Compound & Space group & Case & Functional & Result \\
\hline
SrMgZn$_{2}$Ge$_{2}$(11$\bar{2}$0) & P$\bar{3}$m1, #164 & 8.6 Å thick film & DFT (r2SCAN) & electron affinity 3.23 eV \\
SrCaPd$_{4}$Sn$_{2}$ & P$\bar{6}$m2, #187 & sodium atom occupying a calcium lattice site, 1 of 4 replaced & DFT (r2SCAN) & density of states within about 0.4 eV of the Fermi level 0.472 states/eV per atom \\
InTe & R-3m & sheet, 1 layer & vdW-DF2 & mean electron mass 0.13 m_e \\
Ba$_{3}$Au(11$\bar{2}$0) & R$\bar{3}$m, #166 & 13.8 Å thick film & DFT (LDA) & density of states within about 0.2 eV of the Fermi level 0.867 states/eV per atom \\